Formula & Symmetry & System & Functional & Remark & Result \\
\hline
Mg2Sn2As3P & C2 & Mg vacancy & DFT-HSE06 & further charges may be stable & ε(+2/+1) − Ev 0.37 eV; Ec − ε(+2/+1) 1.12 eV; ε(+1/0) − Ev 0.58 eV; Ec − ε(+1/0) 0.91 eV; ε(0/−2) − Ev 0.73 eV; Ec − ε(0/−2) 0.75 eV \\
Tb₂Ni₂Zn & Immm & (101) surface, Zn termination above Tb and, on the other side, Tb termination above 2 Ni & DFT-r2SCAN & - & avg. surface energy γs 1.45 J/m²; average of the principal surface stresses (mean of both faces, tension positive) 1.3 N/m \\
olivine-type Ca₂SiSe₄ & - & bromine atom occupying a selenium lattice site (Br_{Se}), Wyckoff site 4c, atomic coordinates 0.41, 0.25, 0.25 & r2SCAN+rVV10 with HSE06 band edges & - & ε(+1/0) − Ev 2.26 eV; Ec − ε(+1/0) 1.19 eV; ε(0/−1) − Ev 2.72 eV; Ec − ε(0/−1) 0.73 eV \\
zinc-blende aluminum arsenide & - & boron interstitial migration, 1+ charge state & CCSD(T) embedded in RPA+ & - & 3D migration barrier 0.37 eV \\
alpha-quartz silica & - & carbon–nitrogen complex (C_{Si}–N_{O}) & DFT-r2SCAN & C_Si–N_O(+2) has rearranged away from the named sites; the host may rearrange around C_Si–N_O(+1) & ε(+2/+1) − Ev 0.12 eV \\
AgCuGa₂Se₄ & I4̄ & (101) surface, Se termination above Ga, Se and Ga and, on the other side, Cu termination above Se & DFT-r2SCAN & - & avg. surface energy γs 0.38 J/m²; average of the principal surface stresses (mean of both faces, tension positive) 0.0 N/m \\
CdFe₂O₄ spinel ferrite & - & (311) surface, a half-occupied layer of O termination above Fe, from the bulk band edges & DFT-HSE06 & - & electron affinity (EA) 3.93 eV \\
Cd₂GeSiAs₄ & I4̄ & hydrogen in an interstitial position (Hᵢ), optimal growth conditions for forming the defect & r2SCAN+rVV10 with HSE06 band edges & - & formation energy (EF = Eg/2) 1.53 eV \\
palladium iodate & Pbca & carbon atom occupying an oxygen lattice site (C_{O}), 8c site at fractional coordinates (0.12, 0.68, 0.61), chemical potentials from the compound's predicted decomposition products & r2SCAN+rVV10 with HSE06 band edges & further charges may be stable & defect formation energy ΔHD,q (q = +2, EF = EV) 7.10 eV; defect formation energy ΔHD,q (q = 0, EF = EV) 6.10 eV \\
AgCuAl₂S₄ & I4̄2m & self-trapped hole (STH) & DFT-r2SCAN & no self-trapped carrier was found & self-trapping energy EST 0.00 eV \\
PrRe₄Si₂ & Cmmm & (001) surface, PrRe₂ termination above Re₂Si₂ and, on the other side, Re₂Si₂ termination above PrRe₂ & DFT-r2SCAN & - & avg. surface energy γs 2.67 J/m²; average of the principal surface stresses (mean of both faces, tension positive) 1.0 N/m \\
Ba₂TiS₄ & P2₁/m & nitrogen atom occupying a sulfur lattice site (N_{S}), Wyck. 4f, x/a = -0.01, y/b = 0.01, z/c = 0.72 & DFT-HSE06 & - & ε(+2/+1) − Ev 0.13 eV; Ec − ε(+2/+1) 3.18 eV; ε(+1/−1) − Ev 1.09 eV; Ec − ε(+1/−1) 2.21 eV \\
SrZnAsF & P4/nmm & Al on Zn's site & DFT-HSE06 & further charges may be stable & ε(+1/0) − Ev 1.49 eV; Ec − ε(+1/0) 0.01 eV \\
α-calcium fluoride & - & oxygen–oxygen complex (O_{F}–O_{F}) & DFT-r2SCAN & - & ε(+2/+1) − Ev 1.26 eV; ε(+1/0) − Ev 3.16 eV; ε(0/−2) − Ev 4.15 eV \\
ScAg2Al & Fm-3m & (100) surface, ending in half a plane of Ag over ScAl & DFT-r2SCAN & - & isotropic surface stress f (tensile positive) 1.7 N/m \\
CoSbS₃ & Pnma & tin atom occupying an antimony lattice site (Sn_{Sb}), optimal growth conditions for forming the defect & r2SCAN with HSE06 band edges & - & defect formation energy ΔHD,q (q = 0, EF = EV) 1.02 eV; defect formation energy ΔHD,q (q = -1, EF = EV) 1.03 eV \\
LaSc(PO₄)₂ & P3̄m1 & (011̄2) surface, 2 O termination above O, from the bulk band edges & DFT-r2SCAN & - & electron affinity (EA) 3.54 eV \\
CuGa3As2Se2 & P-4m2 & O on As's site, in the growth that favours it most & r2SCAN with HSE06 band edges & further charges may be stable & defect formation energy ΔHD,q (q = -1, EF = EV) 2.99 eV \\
α-Al2O3 & R-3c & Ge on Al's site next to N on O's site & DFT-HSE06 & - & metastable ε(+3/+2) − Ev 0.49 eV; metastable Ec − ε(+3/+2) 7.62 eV; metastable ε(0/−1) − Ev 6.57 eV; metastable Ec − ε(0/−1) 1.54 eV; metastable ε(−1/−2) − Ev 6.28 eV; metastable Ec − ε(−1/−2) 1.83 eV \\
YPS4 & I41/acd & S vacancy, site 32g at 0.09 0.11 0.0, in the growth that favours it most & r2SCAN with HSE06 band edges & further charges may be stable & defect formation energy ΔHD,q (q = +2, EF = EV) -0.93 eV; defect formation energy ΔHD,q (q = +1, EF = EV) -0.18 eV; defect formation energy ΔHD,q (q = 0, EF = EV) 0.89 eV \\
CdZn₂Te₃ & Cc & tellurium self-interstitial (Teᵢ), optimal growth conditions for forming the defect & r2SCAN+rVV10 with HSE06 band edges & - & defect formation energy ΔHD,q (q = +2, EF = EV) 2.26 eV; defect formation energy ΔHD,q (q = +1, EF = EV) 2.07 eV; defect formation energy ΔHD,q (q = 0, EF = EV) 2.43 eV; defect formation energy ΔHD,q (q = -2, EF = EV) 6.40 eV \\
GdSnO & P4/nmm & (001) surface, ending in Sn over Sn & DFT-r2SCAN & - & work function 4.40 eV \\
KNa₂O(OH) & I4mm & sodium vacancy (V_{Na}) & r2SCAN with HSE06 band edges & further charges may be stable & unpaired-spin count for q = 0 1; unpaired-spin count for q = -1 0.00 \\
CuGaSeS & I2₁2₁2₁ & hydrogen in an interstitial position (Hᵢ), optimal growth conditions for forming the defect & r2SCAN with HSE06 band edges & - & formation energy (EF = Eg/2) 1.89 eV \\
V2AlC MAX phase & P63/mmc & Al migration by the vacancy mechanism, path: the easiest & r2SCAN on a learned potential's paths & - & E_mig 0.80 eV \\
Ge4TeSe3 & R3m & (11-20) surface, ending in half a plane of Ge2Se2 over Ge2TeSe, from the bulk band edges & DFT-HSE06 & - & ionization potential (IP) 4.49 eV \\
HgZn2Se3 & Cc & (101) surface, ending in Se over HgZn2Se & r2SCAN+rVV10 & - & avg. surface energy γs 0.46 J/m²; average of the principal surface stresses (mean of both faces, tension positive) 0.4 N/m \\
PuSn3 & Pm-3m & (110) surface, ending in 2 Sn over PuSn & DFT-r2SCAN & - & work function 4.28 eV \\
BaAg₂S₂ & P3̄m1 & (101̄1) surface, Ag termination above S & DFT-r2SCAN & - & outward displacement of the outermost Ag atoms relative to the slab centre -0.80 angstrom \\
HfₓTi₁₋ₓS₃ (x = 0.5) & P2₁/m & configurationally random alloy & r2SCAN+rVV10 & - & energy of mixing 6.5 meV atom⁻¹; interaction parameter of mixing Ω_mix 0.104 eV per shared site; ρ 4.44 g/cm³; V/V_Vegard − 1 0.4 % \\
beta-silicon nitride & P6₃/m & antimony atom occupying a silicon lattice site (Sb_{Si}) & DFT-HSE06 & further charges may be stable & ε(+1/−1) − Ev 2.94 eV; Ec − ε(+1/−1) 2.83 eV; ε(−1/−3) − Ev 5.10 eV; Ec − ε(−1/−3) 0.67 eV \\
VMn₂NiP₂ & Pmc2₁ & (102) surface, P termination above Mn & DFT-r2SCAN & - & work function 4.36 eV \\